When La4Rh2Ag5 (space group P2/m) is calculated with DFT (r2SCAN), the C11 is 96.0 GPa, the C12 is 48.7 GPa, the C13 is 52.8 GPa, the C22 is 88.5 GPa, the C23 is 54.8 GPa and the C33 is 80.8 GPa.
When LaY3B24 (space group Pmmm, orthorhombic) is calculated with DFT (r2SCAN), the E_f is -0.50 eV/atom.
When MgZn4Bi (space group F-43m) is calculated with DFT (r2SCAN), the partial DOS of Zn 3d states at EF per eV and Zn atom is 0.008, the partial DOS of Bi 6s states at EF per eV and Bi atom is 0.008 and the partial DOS of Bi 6p states at EF per eV and Bi atom is 0.34.
We ran DFT (r2SCAN) on YAgIn (space group P-62m, hexagonal) and found that its Vzz at the Y nucleus is -2.77 ×10²¹ V/m², its Y-site field-gradient asymmetry parameter is 0.51, its Vzz at the In nucleus is -7.37 ×10²¹ V/m², its In-site field-gradient asymmetry parameter is 0.12, its In NQCC (absolute value) is 138 MHz and its highest pure quadrupole resonance frequency of indium is 22.9 MHz.
We ran r²SCAN+rVV10 on Na3Nd2TmTe6 (space group C2/m, monoclinic) and found that its electron band mass is 0.45 m_0.
We ran DFT (r2SCAN) on La2NiGaSe5 (space group Cmc2_1, orthorhombic) and found that its G-modulus is 28.5 GPa, its tensile modulus is 72.3 GPa, its Poisson's ratio σ is 0.27, its volumetric mass density is 5.97 g/cm3, its K is 48.9 GPa and its A^U is 0.50.
We ran DFT (r2SCAN) on LaHf2Rh2 (space group I4/mmm, tetragonal) and found that its C11 is 166 GPa, its C12 is 103 GPa, its C13 is 89.8 GPa, its C33 is 135 GPa, its C44 is 21.6 GPa and its C66 is 39.4 GPa.
When Ti3CrRh2 (space group Cmmm) is calculated with DFT (r2SCAN), the ħω_p (intraband, unscreened) is 3.45 eV, the minimum unscreened plasma energy over polarizations is 2.95 eV, the energy of the lowest plasmon mode is 10.43 eV, the plasmonic figure of merit −ε′/ε″ at 633 nm is 0.08, the αs (opaque sample) is 39 % and the T_vis of a 10 nm film is 15 %.
When Ca4ScMg5 (space group P4/mmm, tetragonal) is calculated with DFT (r2SCAN), the G-modulus is 17.9 GPa, the tensile modulus is 44.7 GPa, the Poisson's ratio σ is 0.25, the volumetric mass density is 1.84 g/cm3, the K is 29.9 GPa and the A^U is 3.2.
We ran DFT (r2SCAN) on ScZn2Al (space group Cmcm, orthorhombic) and found that its plasma frequency ωp is 4.86 eV, its rms band velocity at the Fermi level is 6.21 ×10⁵ m/s, its ρ·λ is 14.0 ×10⁻¹⁶ Ω m², its smallest principal plasma frequency is 4.59 eV, its ħω_p (max) is 5.13 eV and its ρλ product along the best axis is 12.9 ×10⁻¹⁶ Ω m².
We ran DFT (r2SCAN) on Y6AtO12 (space group R-3, rhombohedral) and found that its average partial charge on yttrium by Bader partitioning is 2.24 e, its average partial charge on astatine by Bader partitioning is 2.97 e and its average partial charge on oxygen by Bader partitioning is -1.37 e.
We ran DFT (r2SCAN) on Ag2Al2SeS3 (space group C2, monoclinic) and found that its energy spacing of the two uppermost valence bands is 0.20 eV.